Simulation summary

rock-salt lithium iodide was studied in optB86b-vdW, where its Γ-point TO mode frequency equals 151 cm⁻¹. In experiments on it, the zone-centre TO phonon is 144 cm⁻¹ (NaCl structure).